Computed values

r2SCAN+U run on F2FeI2Na in I4122 finished: density = 4.17 g/cm³, energy above competing phases = 162 meV/atom